## Sr6YAl(BO3)6 in R-3
r2SCAN meta-GGA results
volume per atom: 12.1 Å³ per atom